r²SCAN predicts that Cr2Fe in Cmcm has an E_form of 0.32 eV atom⁻¹.
PET-MAD-S 1.6 (machine-learned potential) predicts that CaCdGa3 in I-4m2 has an E_form of -0.38 eV atom⁻¹.
TPSS predicts that CaY2O4 in Fd-3m (remark: doubtful: it includes the strain energy of another functional's geometry) has an E_form of -3.45 eV atom⁻¹.
r²SCAN+SOC predicts that Cu2CdSnTe4 in Aem2 has an E_form of -0.21 eV atom⁻¹.
r²SCAN+rVV10 gives MnZnF4 in P-1 (remark: not the ground state) an E_form of -2.77 eV atom⁻¹.
vdW-DF-cx gives BaSrBiSbO6 in F-43m an E_form of -2.13 eV atom⁻¹.
PET-MAD-S 1.6 (machine-learned potential) predicts that In4P in P-3m1 has an E_form of -0.04 eV atom⁻¹.
MS2 gives Cu2GeAs2 in I-42d an E_form of 0.15 eV atom⁻¹.
GGA-PBEsol predicts that Hg3Sn3Se4Te2 in C2/m has an E_form of -0.22 eV atom⁻¹.
GGA-PBEsol gives Ge3Sn3S4Se2 in C2/m an E_form of -0.34 eV atom⁻¹.
r²SCAN+D3(BJ) predicts that ZrScTi2V2Ru2 in P-4m2 has an E_form of -0.36 eV atom⁻¹.
r²SCAN gives Cu4Co3IrTe8 in R-3m an E_form of 0.04 eV atom⁻¹.